First-principles data

## triclinic Sr10N4SeS3 (space group P1, #1), -1% (010) biaxial strain
r²SCAN+D3(BJ) results
volume: 24.7 Å³/atom